{"compound": "WSSe", "space_group": "P-6m2", "system": "P-6m2 ordering, 35% unlike pairs", "method": "GFN1-xTB (tight binding)", "energy per atom referenced to the P-6m2-ordered phase with 30% unlike pairs [meV per atom]": 4.911}
{"compound": "MoSSe", "space_group": "P-6m2", "system": "P-6m2 ordering, 5% unlike pairs", "method": "DFT-PBEsol", "remark": "doubtful: it includes the strain energy of another functional's geometry", "energy per atom referenced to the P-6m2-ordered phase with 30% unlike pairs [meV per atom]": -1.208}
{"compound": "ordered GaTe0.5Se0.5", "space_group": "P-3m1", "system": "P-3m1 ordering, 10% unlike pairs", "method": "PBE+D3(BJ)", "energy per atom referenced to the P-6m2-ordered phase with 30% unlike pairs [meV per atom]": -0.139}